Compound; Symmetry; Theory; Density of states at the Fermi level with spin-orbit coupling [per eV per atom]
orthorhombic Hg-Sn-Bi compound HgSnBi2; Pmmn; r2SCAN+rVV10; 0.44